Calculated properties

Sc6Ga2N (Fm-3m) | r2SCAN | density ρ 4.16 g/cm^3 | energy relative to competing phases 67 meV/atom | energy of cohesion 4.68 eV per atom | total density of states (TDOS) at EF 0.88 per eV per atom
SrB₄S₇ (Pmn2₁) | r2SCAN | density ρ 3.04 g/cm^3 | energy relative to competing phases 15 meV/atom | energy of cohesion 4.77 eV per atom
Li₂BaAu₃ (Cmcm) | PBEsol | density ρ 9.57 g/cm^3 | energy relative to competing phases 22 meV/atom | total density of states (TDOS) at EF 0.33 per eV per atom
K₄GeSe₄ (P4̄3n) | r2SCAN+rVV10 | density ρ 3.15 g/cm^3 | energy relative to competing phases -35 meV/atom | energy of cohesion 3.25 eV per atom [observed: K4GeSe4 (cubic): density 3.155 g/cm³ (203 K, calculated from X-ray cell)]
Cs2Te3 (Immm) | r2SCAN+rVV10 | density ρ 5.01 g/cm^3 | energy relative to competing phases -17 meV/atom | energy of cohesion 2.72 eV per atom
Sc₆OsO₁₂ (R3̄) | r2SCAN | density ρ 5.04 g/cm^3 | energy relative to competing phases 0 meV/atom | energy of cohesion 6.76 eV per atom
Ba₃Lu₄O₉ (R3) | r2SCAN | density ρ 8.00 g/cm^3 | energy relative to competing phases -8 meV/atom | energy of cohesion 6.51 eV per atom
Hf₄CN₃ (R3̄m) | r2SCAN+rVV10 | density ρ 13.56 g/cm^3 | energy relative to competing phases 23 meV/atom | energy of cohesion 7.90 eV per atom | total density of states (TDOS) at EF 0.26 per eV per atom
BaPd₅Si₂ (Immm) | r2SCAN | density ρ 8.34 g/cm^3 | energy relative to competing phases 4 meV/atom | energy of cohesion 4.68 eV per atom | total density of states (TDOS) at EF 0.42 per eV per atom
Ta₅Ge₂As (I4/mcm) | r2SCAN | density ρ 14.19 g/cm^3 | energy relative to competing phases 79 meV/atom | energy of cohesion 6.68 eV per atom | total density of states (TDOS) at EF 0.46 per eV per atom
wurtz-stannite Li₂CdSiS₄ | r2SCAN | density ρ 2.84 g/cm^3 | energy relative to competing phases -31 meV/atom | energy of cohesion 3.72 eV per atom [observed: density 2.88 g/cm³ (orthorhombic, X-ray density)]
MnGaAl2 (P42/mnm) | r2SCAN | density ρ 4.56 g/cm^3 | energy relative to competing phases 65 meV/atom | energy of cohesion 3.45 eV per atom | total density of states (TDOS) at EF 0.06 per eV per atom